Computed values

Crystal; System; Theory; Remark; Segregation energy from an interstitial site in bulk Mo (negative if bound) (most stable site) [eV]
H at the Σ3 (110) twist grain boundary in bcc Mo; one solute atom per 0.84 nm²; GGA-PBEsol; the same calculation in r2SCAN missed its lab check; -0.59